Simulation summary

Compound; Case; Method; Remark; Lower-limit uptake-rate ratio of hydrogen-passivated silicon to SiOCH at 250 °C (log10 scale); Lower-limit uptake-rate ratio of hydrogen-passivated silicon to SiOCH at 400 °C (log10 scale); Lower-limit uptake-rate ratio of hydrogen-passivated silicon to SiOCH at 550 °C (log10 scale); High end of the range of log10(rate of uptake on Si with H termination / rate on SiOCH) at 250 °C; High end of the range of log10(rate of uptake on Si with H termination / rate on SiOCH) at 400 °C; High end of the range of log10(rate of uptake on Si with H termination / rate on SiOCH) at 550 °C
Si(100)-(2×1), with one H on each dimer atom versus methylated amorphous SiO2 (a model of SiOCH), with 2.8 Si-CH3 and 1.4 OH per nm²; initial uptake of SiH2I2 with no inhibitor, P_prec = 10 Pa; transition-state theory on r2SCAN+rVV10 (no better than guessing on published processes); "this method missed its lab check on sticking probabilities; first steps on ideal surfaces, not a film's selectivity; one patch of a glass that a learned potential made; the limits are for a further step that takes 1 s or no time; the slab may have a lower form; this approach missed its lab check on selectivity; uptake on H-terminated Si is rough"; -7.3; -5.2; -3.9; -5.4; -3.8; -2.7